Calculated properties

Q: What does a mean-field microkinetic model on rev-vdW-DF2 (worse than guessing on published processes) give for thermal atomic layer deposition of Ni on Ni(111) from Ni(CH2CHCH2)2 and H2O, with Ni(CH2CHCH2)2 dosed first (doses: 10 Pa for 2 s then 100 Pa for 10 s, with 5 s purges) (remark: this model missed its lab check; may miss an oxide, with no Hubbard U; the model has no sink for the precursor's carbon, so any that stays limits growth; unlimited, CVD-like growth from an endless supply of gas, with solid C favoured)?
A: The net growth per cycle (GPC) of Ni at 300 °C is 4.2 atoms/nm² and the net growth per cycle (GPC) of Ni at 400 °C is 11 atoms/nm².